DFT results

Crystal & Symmetry & Case & Method & Remark & Calculated bandgap energy [eV] & measured \\
\hline
cadmium mercury selenide (Cd$_{4}$HgSe$_{5}$) & R3m & at 8 GPa & LDA & doubtful: the gap is so narrow that the bands may be crossed or inverted & 0.13 & - \\
niobium tungsten oxide (NbWO$_{4}$) & P2/m & - & PBEsol+DMFT & - & 0.00 & - \\
Sn3Se4Te2 & P3m1 & at 3 GPa & LDA & doubtful: it relaxed to a cell whose proportions differ from the given one's by over 8% & 0.00 & - \\
scandium aluminum nitride (ScAl$_{5}$N$_{6}$) & P3m1 & +3% biaxial strain in the (0001) plane, other dimensions held & PBEsol & - & 2.94 & - \\
corundum-type V2O3 & R-3c & +0.8% uniaxial strain along [0001] & SOGGA11 & - & 0.00 & unstrained V2O3 (phase not stated): band gap = 0.66 eV (70 K) \\
BaSiP$_{2}$O$_{8}$ & C2/m & at 3 GPa & HSE06 & - & 7.58 & - \\
pyrite-type ZnSe$_{2}$ & - & - & LDA & - & 0.63 & - \\
silver arsenide (Ag$_{3}$As) & Pmmn & - & HSE06 & - & 0.00 & - \\
rock-salt ScSe & Fm$\bar{3}$m & +2% biaxial strain in the (001) plane & MS1 & - & 0.00 & - \\
magnesium cadmium tin oxide (MgCd$_{3}$Sn$_{2}$O$_{8}$) & R$\bar{3}$m & - & HSE06 & - & 2.07 & - \\
AlIn$_{2}$GaO$_{4}$F$_{4}$ & Cm & - & HISS+SOC & - & 4.86 & - \\
chlorargyrite (AgCl) & - & -1.6% uniaxial strain along [111] & mTASK & - & 2.63 & unstrained AgCl (rock-salt, Fm-3m): band gap = 3.2 eV (300 K, indirect) \\
Ga$_{2}$AlPAs$_{2}$ & I$\bar{4}$m2 & - & LAK & - & 2.10 & - \\
AlB2-type ScB$_{2}$ & - & - & r2SCAN+D3(BJ) & - & 0.00 & band gap = 0 eV (a metal, no gap) \\
magnesium gallium germanide (Mg$_{2}$GaGe) & Amm2 & - & HSE06 & - & 0.00 & - \\
BaMgAg2 & R-3m & - & r2SCAN+rVV10+SOC & - & 0.00 & - \\
Pt-Au compound PtAu$_{2}$ & C2/m & -1.2% uniaxial strain along [100] & HSE06 & - & 0.00 & - \\
francium sodium gallium fluoride (Fr$_{2}$NaGaF$_{6}$) & Fm$\bar{3}$m & on the lattice of Fr2NaInF6 & RS-DDH+SOC & - & 9.40 & - \\
Al$_{2}$BAs$_{3}$ & I$\bar{4}$m2 & at 2 GPa & TASK & - & 1.55 & - \\
CaSnPb3S5 & Imm2 & - & vdW-DF3-opt1 & - & 0.61 & - \\
tungsten titanium molybdenum telluride (W$_{2}$TiMoTe$_{8}$) & P$\bar{6}$m2 & -0.75% uniaxial strain along [11-20] & rVV10 & - & 0.00 & - \\
Mg2NiCu & Fm-3m & - & HSE06 & - & 0.00 & - \\
KNaBaSn & F-43m & - & HSE06 & - & 1.14 & - \\
barium calcium sulfide (BaCa$_{2}$S$_{3}$) & Immm & - & DSH & - & 4.09 & - \\
Sc-Co-Al compound Sc$_{2}$Co$_{3}$Al & R$\bar{3}$m & - & HSE06 & doubtful: it relaxed to a cell whose proportions differ from the given one's by over 8% & 0.00 & - \\
scandium aluminum nitride (Sc$_{3}$AlN) & Cmmm & - & r2SCAN & - & 0.00 & - \\
SnPbGe$_{2}$Si$_{8}$ & P1 & +2.4% biaxial strain in the (010) plane & SCAN & - & 0.23 & - \\
Zr-In-Al compound Zr$_{4}$InAl & P$\bar{6}$m2 & - & HSE06 & - & 0.00 & - \\
Ga$_{2}$AlN$_{2}$P & P3m1 & - & HSE06 & - & 0.00 & - \\
indium gallium arsenide (InGa$_{2}$As$_{3}$) & I$\bar{4}$m2 & - & evGW@r2SCAN & - & 1.05 & - \\
Ca-Cu-Ga compound CaCuGa$_{6}$ & P4/mmm & - & PBEsol & - & 0.00 & - \\
Sc$_{3}$PS$_{2}$ & Immm & - & r2SCAN & - & 0.00 & - \\